At the DD-PBE0 on HSE06 geometries level, Ca on Al's site in wurtzite AlN (P63mc) (charge +1, spin 1, about Cs symmetry, nucleus: Ca with 5 N at 2.16 to 2.85 Å, part of the defect, 2.23 Å from the atom with the most spin) (remark: the isotropic part lacks core polarization) shows an isotropic ⁴³Ca hyperfine coupling a of -20.8 MHz and an axial ⁴³Ca hyperfine coupling b (A∥ = a + 2b) of 3.49 MHz. At the r²SCAN on HSE06 geometries level, the Ca–Sc complex (Ca<sub>Ga</sub>–Sc<sub>Ga</sub>) in gallium mononitride (charge 0, spin 1/2, about C1 symmetry, nucleus: Ca with 4 N at 2.19 to 2.25 Å, part of the defect, 2.25 Å from the atom with the most spin) (remark: the isotropic part lacks core polarization) shows an isotropic ⁴³Ca hyperfine coupling a of -3.21 MHz and an axial ⁴³Ca hyperfine coupling b (A∥ = a + 2b) of -6.69 MHz. At the HSE level, Ca on Al's site next to Y on Al's site in α-Al2O3 (R-3c) (charge 0, spin 1/2, about C1 symmetry, nucleus: Ca with 6 O at 2.04 to 2.47 Å, part of the defect, 2.47 Å from the atom with the most spin) (remark: the isotropic part lacks core polarization) shows an isotropic ⁴³Ca hyperfine coupling a of 4.09 MHz and an axial ⁴³Ca hyperfine coupling b (A∥ = a + 2b) of -0.68 MHz. At the DD-PBE0 on HSE06 geometries level, Ga-site Ca (Ca<sub>Ga</sub>) in monoclinic gallium sesquioxide (charge 0, spin 1/2, on the Ga site with 6 O at a mean 2.00 Å, about C1 symmetry, nucleus: Ca with 6 O at 2.14 to 2.32 Å, part of the defect, 2.32 Å from the atom with the most spin) (remark: the isotropic part lacks core polarization) shows an isotropic ⁴³Ca hyperfine coupling a of 2.20 MHz and an axial ⁴³Ca hyperfine coupling b (A∥ = a + 2b) of -0.46 MHz.